* Si vacancy near the interface of SiO2 on 4H-SiC(11-20), 5.3 Å into the 4H-SiC from interface 2, at a site bonded to 4 C: HSE06 hybrid DFT (remark: one site in one model; this method missed its lab check) (-2/-3) charge transition level above the a-SiO₂ VBM 4.98 eV, E_c − E(-2/-3), amorphous SiO₂ 2.49 eV
* N vacancy near the interface of SiO₂ on polar GaN surfaces, 5.9 Å into the GaN from interface 2, the N face, (000-1), of GaN against SiO2, at a site bonded to 4 Ga: HSE06 hybrid DFT (remark: one site in one model; this method missed its lab check) (0/-1) charge transition level above the a-SiO₂ VBM 4.18 eV, E_c − E(0/-1), amorphous SiO₂ 3.29 eV
* O vacancy near the interface of m-HfO₂(001) on a-SiO₂, 3.4 Å into the amorphous SiO2 from interface 1, at a site bonded to 2 Si: HSE06 hybrid DFT (remark: one site in one model; one charge is only metastable; this method missed its lab check) (0/-2) charge transition level above the a-SiO₂ VBM 6.39 eV, E_c − E(0/-2), amorphous SiO₂ 1.08 eV, CTL (-1/-2) relative to the m-HfO₂ VBM 5.75 eV, depth of the (-1/-2) transition level below the m-HfO₂ conduction-band edge -0.07 eV, (-1/-2) charge transition level above the a-SiO₂ VBM 6.30 eV, E_c − E(-1/-2), amorphous SiO₂ 1.17 eV
* interstitial H near the SiO₂/Si(110) interface, 7.7 Å into the Si from interface 1, bonded to 2 Si at charge +1, bonded to 1 Si at charge -1: HSE06 hybrid DFT (remark: one site in one model; a metastable level; this method missed its lab check) (0/-1) charge transition level above the a-SiO₂ VBM 4.16 eV, E_c − E(0/-1), amorphous SiO₂ 3.31 eV